Relaxed structures from a DFT study of Zr(NMe2)4 adsorbed on bare Pt(111)

They can include metastable forms and reference structures, such as a clean host or a free molecule. Learned potentials proposed many of the starting structures, and made any amorphous part.

A slab (C8H24N4Pt64Zr), relaxed in r2SCAN+rVV10 with the first 32 atoms held:
101
Lattice="11.1024 0 0 -5.5512 9.615 0 0 0 31" pbc="T T F"
Pt 0 1.603 5
Pt 2.776 1.603 5
Pt 5.551 1.603 5
Pt 8.327 1.603 5
Pt -1.388 4.006 5
Pt 1.388 4.006 5
Pt 4.163 4.006 5
Pt 6.939 4.006 5
Pt -2.776 6.41 5
Pt 0 6.41 5
Pt 2.776 6.41 5
Pt 5.551 6.41 5
Pt -4.163 8.814 5
Pt -1.388 8.814 5
Pt 1.388 8.814 5
Pt 4.163 8.814 5
Pt 1.388 0.801 7.266
Pt 4.163 0.801 7.266
Pt 6.939 0.801 7.266
Pt 9.715 0.801 7.266
Pt 0 3.205 7.266
Pt 2.776 3.205 7.266
Pt 5.551 3.205 7.266
Pt 8.327 3.205 7.266
Pt -1.388 5.609 7.266
Pt 1.388 5.609 7.266
Pt 4.163 5.609 7.266
Pt 6.939 5.609 7.266
Pt -2.776 8.012 7.266
Pt 0 8.012 7.266
Pt 2.776 8.012 7.266
Pt 5.551 8.012 7.266
Pt 2.775 0 9.502
Pt 8.334 0.004 9.496
Pt 1.394 2.418 9.502
Pt 4.163 2.409 9.495
Pt 6.94 2.404 9.502
Pt 5.557 4.811 9.497
Pt -1.373 7.21 9.501
Pt 6.939 7.208 9.491
Pt 0.003 9.612 9.494
Pt 5.55 9.614 9.49
Pt -1.38 2.433 9.553
Pt -2.747 4.8 9.554
Pt -0.009 4.801 9.569
Pt 2.767 4.828 9.553
Pt 1.4 7.192 9.554
Pt 4.136 7.195 9.557
Pt 0.028 1.578 11.771
Pt 2.784 1.6 11.783
Pt 5.55 1.602 11.791
Pt 8.322 1.593 11.777
Pt 1.41 3.985 11.842
Pt 4.177 3.984 11.773
Pt 6.929 4.005 11.776
Pt -2.779 6.446 11.775
Pt -0.01 6.438 11.843
Pt 5.577 6.417 11.783
Pt -4.156 8.817 11.796
Pt -1.385 8.819 11.784
Pt 1.378 8.837 11.769
Pt 4.182 8.831 11.783
Pt -1.385 4.004 12.004
Pt 2.792 6.421 12.005
N -1.356 4.024 14.091
N 2.75 6.396 14.091
H 1.69 2.124 14.199
H -0.288 8.302 14.21
H -0.529 2.081 14.261
H 7.638 4.227 14.295
H 3.947 4.659 14.299
Zr 0.696 5.209 14.279
H -2.554 5.76 14.298
H 4.857 6.192 14.306
H 1.925 8.34 14.261
H 8.805 2.14 14.396
H 3.693 8.278 14.404
C -1.364 2.666 14.649
C -2.534 4.718 14.626
C 3.926 5.7 14.63
C 2.758 7.753 14.651
C 1.977 2.426 15.211
C -0.579 7.995 15.219
H 3.071 2.318 15.282
H -1.672 8.105 15.287
N 1.566 3.786 15.489
N -0.172 6.632 15.491
H -1.277 2.731 15.742
H -2.501 4.683 15.722
H 3.886 5.731 15.726
H 2.665 7.684 15.744
H 1.526 1.716 15.922
H -0.128 8.699 15.935
C 1.984 4.17 16.826
C -0.598 6.24 16.822
H 3.054 3.965 16.973
H -0.446 5.172 16.997
H 1.828 5.236 17.008
H -1.668 6.448 16.965
H 1.436 3.611 17.6
H -0.053 6.791 17.604

The free adsorbate (C8H24N4Zr), relaxed in r2SCAN+rVV10:
37
C8H24N4Zr
Zr 0.026 -0.004 0.037
C 2.75 0.969 -1.039
N 1.329 0.873 -1.298
C 0.988 1.345 -2.621
H 3.34 0.395 -1.77
H 3.101 2.011 -1.086
H 2.988 0.585 -0.043
H 1.26 2.403 -2.757
H -0.085 1.251 -2.802
H 1.508 0.774 -3.407
C 1.211 -1.598 2.582
N 1.011 -1.406 1.167
C 1.703 -2.392 0.365
H 2.276 -1.539 2.856
H 0.678 -0.831 3.148
H 0.847 -2.581 2.917
H 1.554 -2.196 -0.707
H 1.345 -3.414 0.559
H 2.789 -2.382 0.542
C -0.45 2.896 1.366
N -0.704 1.481 1.252
C -1.774 1.039 2.123
H 0.353 3.191 0.689
H -0.152 3.174 2.389
H -1.341 3.494 1.119
H -1.961 -0.036 1.996
H -1.536 1.203 3.185
H -2.722 1.558 1.913
C -2.581 0.007 -1.53
N -1.55 -0.856 -0.994
C -1.839 -2.251 -1.23
H -2.364 1.057 -1.306
H -2.67 -0.086 -2.623
H -3.571 -0.22 -1.103
H -1.055 -2.884 -0.808
H -2.794 -2.555 -0.774
H -1.91 -2.477 -2.305

A slab (C8H24N4Pt64Zr), relaxed in rev-vdW-DF2 with the first 32 atoms held:
101
Lattice="11.1835 0 0 -5.5917 9.6852 0 0 0 31.2263" pbc="T T F"
Pt 0 1.615 5.037
Pt 2.796 1.615 5.037
Pt 5.591 1.615 5.037
Pt 8.388 1.615 5.037
Pt -1.398 4.035 5.037
Pt 1.398 4.035 5.037
Pt 4.193 4.035 5.037
Pt 6.99 4.035 5.037
Pt -2.796 6.457 5.037
Pt 0 6.457 5.037
Pt 2.796 6.457 5.037
Pt 5.592 6.457 5.037
Pt -4.193 8.878 5.037
Pt -1.398 8.878 5.037
Pt 1.398 8.878 5.037
Pt 4.193 8.878 5.037
Pt 1.398 0.807 7.319
Pt 4.193 0.807 7.319
Pt 6.99 0.807 7.319
Pt 9.786 0.807 7.319
Pt 0 3.228 7.319
Pt 2.796 3.228 7.319
Pt 5.592 3.228 7.319
Pt 8.388 3.228 7.319
Pt -1.398 5.65 7.319
Pt 1.398 5.65 7.319
Pt 4.193 5.65 7.319
Pt 6.99 5.65 7.319
Pt -2.796 8.07 7.319
Pt 0 8.07 7.319
Pt 2.796 8.07 7.319
Pt 5.592 8.07 7.319
Pt 2.795 -0.001 9.57
Pt 8.395 0.003 9.565
Pt -1.391 2.45 9.621
Pt 1.403 2.435 9.57
Pt 4.193 2.426 9.563
Pt 6.991 2.421 9.57
Pt -2.767 4.835 9.622
Pt -0.009 4.836 9.636
Pt 5.597 4.846 9.566
Pt 2.788 4.863 9.62
Pt 1.411 7.245 9.621
Pt 4.166 7.247 9.625
Pt -1.384 7.262 9.569
Pt 6.989 7.262 9.56
Pt 0.003 9.682 9.563
Pt 5.591 9.684 9.559
Pt 0.026 1.591 11.852
Pt 2.804 1.611 11.863
Pt 5.591 1.613 11.873
Pt 8.383 1.607 11.859
Pt 1.42 4.016 11.924
Pt 4.208 4.013 11.853
Pt 6.981 4.033 11.858
Pt -2.799 6.492 11.855
Pt -0.008 6.484 11.925
Pt 5.617 6.463 11.864
Pt -4.187 8.881 11.878
Pt -1.395 8.884 11.864
Pt 1.39 8.901 11.851
Pt 4.212 8.895 11.864
Pt -1.392 4.035 12.089
Pt 2.811 6.466 12.09
N -1.362 4.063 14.197
N 2.766 6.431 14.197
H 1.7 2.176 14.284
H -0.285 8.326 14.295
H -0.545 2.103 14.366
H 7.704 4.276 14.404
H 3.958 4.677 14.391
Zr 0.7 5.246 14.378
H -2.557 5.815 14.39
H 4.882 6.215 14.417
H 1.952 8.392 14.367
H 8.86 2.178 14.511
H 3.73 8.313 14.521
C -2.54 4.768 14.731
C 3.94 5.722 14.736
C -1.378 2.701 14.76
C 2.782 7.791 14.763
C 1.971 2.459 15.314
C -0.561 8.037 15.321
H 3.07 2.338 15.407
H -1.66 8.162 15.411
N 1.567 3.823 15.608
N -0.165 6.67 15.608
H -2.505 4.743 15.835
H 3.898 5.743 15.84
H -1.286 2.769 15.861
H 2.685 7.721 15.864
H 1.495 1.737 16.009
H -0.086 8.753 16.024
C 1.978 4.188 16.956
C -0.585 6.297 16.951
H 3.054 3.971 17.109
H -0.437 5.223 17.145
H -1.66 6.516 17.1
H 1.827 5.259 17.156
H 1.42 3.614 17.725
H -0.028 6.863 17.727

A slab (C8H24N4Pt64Zr), relaxed in vdW-DF2 with the first 32 atoms held:
101
Lattice="11.6431 0 0 -5.8215 10.0832 0 0 0 32.5097" pbc="T T F"
Pt 0 1.681 5.243
Pt 2.911 1.681 5.243
Pt 5.821 1.681 5.243
Pt 8.732 1.681 5.243
Pt -1.456 4.201 5.243
Pt 1.456 4.201 5.243
Pt 4.366 4.201 5.243
Pt 7.277 4.201 5.243
Pt -2.911 6.722 5.243
Pt 0 6.722 5.243
Pt 2.911 6.722 5.243
Pt 5.821 6.722 5.243
Pt -4.366 9.243 5.243
Pt -1.456 9.243 5.243
Pt 1.456 9.243 5.243
Pt 4.366 9.243 5.243
Pt 1.456 0.84 7.62
Pt 4.366 0.84 7.62
Pt 7.277 0.84 7.62
Pt 10.188 0.84 7.62
Pt 0 3.361 7.62
Pt 2.911 3.361 7.62
Pt 5.821 3.361 7.62
Pt 8.732 3.361 7.62
Pt -1.456 5.882 7.62
Pt 1.456 5.882 7.62
Pt 4.366 5.882 7.62
Pt 7.277 5.882 7.62
Pt -2.911 8.402 7.62
Pt 0 8.402 7.62
Pt 2.911 8.402 7.62
Pt 5.821 8.402 7.62
Pt 8.742 0.004 9.949
Pt 11.64 0.002 9.94
Pt 4.364 2.531 9.949
Pt 7.278 7.559 9.942
Pt 0.004 10.079 9.947
Pt 2.909 0.003 9.959
Pt 7.282 2.525 9.955
Pt -1.441 2.568 10.031
Pt 1.464 2.554 9.963
Pt -2.865 5.034 10.033
Pt 5.826 5.049 9.951
Pt 2.89 5.07 10.032
Pt 1.467 7.532 10.033
Pt 4.319 7.536 10.04
Pt -1.425 7.556 9.961
Pt -0.006 5.038 10.06
Pt 0.046 1.653 12.336
Pt 8.725 1.672 12.34
Pt 4.377 4.176 12.34
Pt 7.263 4.204 12.338
Pt 5.86 6.734 12.349
Pt -2.91 6.78 12.342
Pt 1.44 9.275 12.331
Pt 4.395 9.273 12.349
Pt 2.921 1.687 12.358
Pt 5.816 1.682 12.363
Pt -4.352 9.254 12.371
Pt -1.449 9.252 12.356
Pt 1.477 4.192 12.485
Pt -0.009 6.75 12.479
Pt -1.448 4.2 12.655
Pt 2.935 6.747 12.659
N -1.37 4.25 14.83
N 2.839 6.694 14.832
H -0.561 2.276 15.003
H 1.73 2.41 14.989
H 4.056 4.946 15.042
Zr 0.728 5.48 15.017
H -2.602 5.988 15.036
H -0.222 8.574 14.97
H 2.046 8.674 15.002
H 8.148 4.452 15.084
H 4.96 6.475 15.102
H 9.323 2.354 15.188
H 3.804 8.581 15.199
C -1.378 2.869 15.407
C -2.569 4.956 15.383
C 4.027 5.977 15.392
C 2.855 8.074 15.411
C 2.009 2.69 16.004
C -0.529 8.295 15.977
H -1.619 8.426 16.039
H 3.1 2.577 16.089
N 1.599 4.073 16.309
N -0.148 6.904 16.286
H -1.261 2.945 16.496
H -2.511 4.944 16.478
H 3.96 5.985 16.486
H 2.73 7.998 16.499
H 1.543 1.978 16.702
H -0.066 8.997 16.688
C -0.601 6.559 17.647
C 2.014 4.423 17.681
H 3.083 4.211 17.827
H -1.67 6.784 17.767
H -0.46 5.499 17.862
H 1.855 5.481 17.891
H 1.459 3.836 18.428
H -0.057 7.139 18.408
